Within r²SCAN+rVV10, LaTeI (Pmmn) is found to have a centre of gravity of the occupied Te 5p states with respect to the top of the valence band of -1.14 eV, a per-atom electron population of the occupied I(5p) states of 5.3 and a centre of gravity of the occupied I 5p states with respect to the top of the valence band of -1.74 eV. Within r²SCAN+rVV10, BaAg2Pa2S7 (I4/mmm) is found to have a centre of gravity of the occupied Pa 5f states with respect to the top of the valence band of -2.46 eV, a per-atom electron population of the occupied S(3p) states of 4.6 and a centre of gravity of the occupied S 3p states with respect to the top of the valence band of -3.32 eV. Within r²SCAN+rVV10, AcCuCl4 (I4_1/a) is found to have a centre of gravity of the occupied Cl 3p states with respect to the top of the valence band of -4.09 eV. Within r²SCAN+rVV10, Ba2SnSe2S2 (P2_1/m) is found to have a centre of gravity of the occupied Se 4p states with respect to the top of the valence band of -1.52 eV, a per-atom electron population of the occupied S(3p) states of 5.0 and a centre of gravity of the occupied S 3p states with respect to the top of the valence band of -1.94 eV.